Calculated properties

compound; space group; system; expt.; theory; remark; direction-averaged hole mass mh (harmonic mean) [mₑ]
Sn₃Sr₂BaO₉; P4/mmm; -; -; PBEsol; doubtful; 1.456
InPS₄; I-4; under uniaxial strain of +3% in the [100] direction; -; GLLB-SC; doubtful; 1.072
TiHf₂GeO₈; Cm; -; -; LDA; doubtful; 4.858
Hf4SSe7; Cm; +2.4% biaxial strain in the (100) plane, other dimensions held; -; rev-vdW-DF2; -; 0.473
Ga₂CdGeN₄; I-4; -0.75% biaxial strain parallel to (001); -; WC; doubtful; 0.311
w-AlN; -; [0001] axis strained by +1%, remaining dimensions unchanged; -; PBE; -; 0.663
TiO₂(B); C2/m; -; TiO2 (anatase, I41/amd): hole mass = 0.8 m_e (298 K); PBEsol; doubtful; 4.000
PbZrO2Se; P4/mmm; at 3 GPa; -; PBEsol; -; 0.165